tetragonal BeP2 (P4_12_12, no. 92), (111) surface plane, terminated by half a layer of Be over BeP / r2SCAN / surface energy per unit area 1.10 J m⁻²
tetragonal La2AlSb4 (P-4m2, no. 115), (100) surface plane, terminated by half a layer of LaSb2 over LaAlSb2 / r2SCAN+rVV10 / surface energy per unit area 0.93 J m⁻²
tetragonal CuGaSnS4 (I-4, no. 82), (110) surface plane, terminated by half a layer of GaS2 over CuSnS2 / r2SCAN / surface energy per unit area 0.70 J m⁻²
thoreaulite (SnTa2O6), (110) surface plane, terminated by half a layer of O over Ta, 2 O, Sn, O, O and O / r2SCAN / surface energy per unit area 0.89 J m⁻²
orthorhombic Ba2In5P5 (Pnma, no. 62), (001) surface plane, terminated by P over In / r2SCAN+rVV10 / surface energy per unit area 0.87 J m⁻²
monoclinic C12H8MnN4S2 (C2/c, no. 15), (010) surface plane, terminated by 4 H (out of MnH4S2) over 2 C, 2 C, 2 C, 2 C, 2 H, C2N2, 2 H, MnS2 (out of MnH4S2) and 2 C / r2SCAN+rVV10 / surface energy per unit area 0.26 J m⁻²
monoclinic ZrSnF6 (P2/c, no. 13), (001) surface plane, terminated by F over F and F / r2SCAN+rVV10 / surface energy per unit area 0.46 J m⁻²
tetragonal LiSi2B (P4_2/nmc, no. 137), (101) surface plane, terminated by Li over 2 Si / r2SCAN / surface energy per unit area 1.54 J m⁻²
L12 LaPd3 (Pm-3m), (111) surface, ending in LaPd3 over LaPd3 / r2SCAN / surface energy per unit area 1.22 J m⁻²
cubic ZrCoIrIn (F-43m, no. 216), (110) surface plane, terminated by ZrCoIrIn over ZrCoIrIn / r2SCAN / surface energy per unit area 1.85 J m⁻²
tetragonal SrAu2Si2 (I4/mmm, no. 139), (103) surface plane, terminated by Au over Si / r2SCAN / surface energy per unit area 0.74 J m⁻²
BaRh2P2 (I4/mmm), (001) surface, ending in half a plane of Ba over P / r2SCAN / surface energy per unit area 0.69 J m⁻²
antiperovskite Fe3SnC (Pm-3m, no. 221), (110) surface plane, terminated by half a layer of Fe over FeSnC / r2SCAN / surface energy per unit area 1.54 J m⁻²
orthorhombic CaMgSnO4 (Imma, no. 74), (110) surface plane, terminated by half a layer of Ca over 2 O / r2SCAN / surface energy per unit area 1.11 J m⁻²
orthorhombic BaSrMnSe3 (Pnma, no. 62), (100) surface plane, terminated by Sr over Se, Ba, Se, Mn and Se / r2SCAN+rVV10 / surface energy per unit area 0.77 J m⁻²
monoclinic Y2Pt6Al (C2/m, no. 12), (001) surface plane, terminated by 3 Pt over Y / r2SCAN / surface energy per unit area 0.92 J m⁻²